Simulation summary

Within HSE06, the (001) surface of V3CrMn (Cmcm) (4.0 Å film) is found to have an electronic DOS in a window of about ±0.2 eV centered on the Fermi energy of 0.778 states/eV per atom.
Within r2SCAN, the InSrP(100) surface (P4/nmm) (10.7 Å slab) is found to have an electronic DOS in a window of about ±0.2 eV centered on the Fermi energy of 0.344 states/eV per atom.
Within r²SCAN+rVV10, the (11-20) surface of NiAg2Cu4 (R3m) (5.3 Å film) is found to have an electronic DOS in a window of about ±0.2 eV centered on the Fermi energy of 0.443 states/eV per atom, a spin polarization ratio near the Fermi energy of -19.37 % and a largest atomic spin magnetic moment of 0.735 μB.
Al3Rh2Mn (P4/mmm) was studied in PBEsol, where its electronic DOS in a window of about ±0.2 eV centered on the Fermi energy equals 0.475 states/eV per atom, its spin polarization ratio near the Fermi energy equals -62.59 %, its G_VRH equals 103.5 GPa, its VRH Young's modulus equals 261.9 GPa, its C11 equals 319.0 GPa and its C12 equals 138.3 GPa.
Within r²SCAN+rVV10, the NiRuHfSi2(100) surface (I-4m2) (7.6 Å slab) is found to have an electronic DOS in a window of about ±0.2 eV centered on the Fermi energy of 0.624 states/eV per atom.
Within v2-sregTM, the CaC6(10-10) surface (R-3m) (6.2 Å slab) (remark: doubtful) is found to have an electronic DOS in a window of about ±0.2 eV centered on the Fermi energy of 0.253 states/eV per atom.
The (110) surface of Ag3Al5 (P4/mmm) (6.1 Å film) was studied in r2SCAN (remark: doubtful), where its electronic DOS in a window of about ±0.2 eV centered on the Fermi energy equals 0.323 states/eV per atom.
BeCu (Pm-3m) was studied in TM, where its electronic DOS in a window of about ±0.2 eV centered on the Fermi energy equals 0.246 states/eV per atom and its average Fermi velocity equals 11.10 10⁵ m/s.
Within r2SCAN, PdAuAgCu (P4mm) is found to have an electronic DOS in a window of about ±0.2 eV centered on the Fermi energy of 0.286 states/eV per atom and an average Fermi velocity of 9.194 10⁵ m/s.
Within r²SCAN+SOC, the CuGe2As3(100) surface (Imm2) (7.9 Å slab) is found to have an electronic DOS in a window of about ±0.2 eV centered on the Fermi energy of 0.181 states/eV per atom.
Within PBEsol, the In2GeSTe2(110) surface (I4mm) (11.8 Å slab) (remark: doubtful) is found to have an electronic DOS in a window of about ±0.2 eV centered on the Fermi energy of 0.379 states/eV per atom.
the NbTaSi(110) surface (Fmmm) (4.4 Å slab) was studied in HSE06, where its electronic DOS in a window of about ±0.2 eV centered on the Fermi energy equals 0.465 states/eV per atom.
Within r2SCAN, the IrRu2Si3(110) surface (P4/mmm) (4.2 Å slab) (remark: doubtful) is found to have an electronic DOS in a window of about ±0.2 eV centered on the Fermi energy of 0.546 states/eV per atom.
Within LDA, the B19 IrW(001) surface (19.2 Å slab) is found to have an electronic DOS in a window of about ±0.2 eV centered on the Fermi energy of 0.737 states/eV per atom.
The (100) surface of TaRhCoZn (I-4m2) (8.0 Å film) was studied in LDA, where its electronic DOS in a window of about ±0.2 eV centered on the Fermi energy equals 0.771 states/eV per atom.
the Cu3Zr(0001) surface (P6_3/mmc) (6.3 Å slab) was studied in r2SCAN, where its electronic DOS in a window of about ±0.2 eV centered on the Fermi energy equals 0.936 states/eV per atom.
Within r²SCAN+SOC, RhPdSe3 (R-3) is found to have an electronic DOS in a window of about ±0.2 eV centered on the Fermi energy of 0.578 states/eV per atom.
the SnTiSb(100) surface (Fddd) (8.2 Å slab) was studied in LDA, where its electronic DOS in a window of about ±0.2 eV centered on the Fermi energy equals 0.848 states/eV per atom.
Within LDA, the Pd2Mg(010) surface (Pnma) (8.2 Å slab) is found to have an electronic DOS in a window of about ±0.2 eV centered on the Fermi energy of 0.297 states/eV per atom.
Within PBEsol, a (110)-cut slab of Pt5Co (approximately 8 Å thick, {100} in cubic notation, with iridium replacing the outermost cobalt) is found to have an electronic DOS in a window of about ±0.2 eV centered on the Fermi energy of 1.417 states/eV per atom, a spin polarization ratio near the Fermi energy of -2.59 % and a largest atomic spin magnetic moment of 2.023 μB.
Within r2SCAN, the FeSrN2(110) surface (P2_1/c) (8.8 Å slab) is found to have an electronic DOS in a window of about ±0.2 eV centered on the Fermi energy of 0.518 states/eV per atom.
the Al2Cu2Co(110) surface (I4mm) (6.3 Å slab) was studied in HISS, where its electronic DOS in a window of about ±0.2 eV centered on the Fermi energy equals 0.234 states/eV per atom and its largest atomic spin magnetic moment equals 1.878 μB.
ScHfTi2Sb2 (I4mm) was studied in r2SCAN, where its electronic DOS in a window of about ±0.2 eV centered on the Fermi energy equals 0.743 states/eV per atom.
The (100) surface of Zr2Ni2Sb (P4/mbm) (10.2 Å film) was studied in AM05, where its electronic DOS in a window of about ±0.2 eV centered on the Fermi energy equals 0.660 states/eV per atom.
Within LDA, the MnTa(110) surface (Pm-3m) (10.7 Å slab) is found to have an electronic DOS in a window of about ±0.2 eV centered on the Fermi energy of 0.930 states/eV per atom.
the InBSb2(11-20) surface (P3m1) (6.1 Å slab) was studied in BEEF-vdW, where its electronic DOS in a window of about ±0.2 eV centered on the Fermi energy equals 0.216 states/eV per atom.
Within PBEsol, ordered Hf0.5Zr0.5Ge (Pmc2_1) is found to have an electronic DOS in a window of about ±0.2 eV centered on the Fermi energy of 0.208 states/eV per atom.
Within SOGGA, the Cu6NiPt(010) surface (C2/m) (3.6 Å slab) (remark: doubtful) is found to have an electronic DOS in a window of about ±0.2 eV centered on the Fermi energy of 0.561 states/eV per atom.
AlAg4La5 (P4/mmm) was studied in PBEsol, where its electronic DOS in a window of about ±0.2 eV centered on the Fermi energy equals 0.971 states/eV per atom, its G_VRH equals 16.88 GPa, its VRH Young's modulus equals 46.13 GPa, its C11 equals 67.91 GPa, its C12 equals 50.74 GPa and its C13 equals 52.81 GPa.
the AuZr3(110) surface (P4/mmm) (11.3 Å slab) was studied in HSE06, where its electronic DOS in a window of about ±0.2 eV centered on the Fermi energy equals 0.857 states/eV per atom.
BiZnTi (I4/mmm) was studied in r²SCAN+SOC, where its electronic DOS in a window of about ±0.2 eV centered on the Fermi energy equals 0.579 states/eV per atom.
Within optB88-vdW, a (10-10)-cut slab of CuMg5 (~9 Å thick ({11-20} of the parent hexagonal lattice), outermost Mg replaced by In) is found to have an electronic DOS in a window of about ±0.2 eV centered on the Fermi energy of 0.426 states/eV per atom.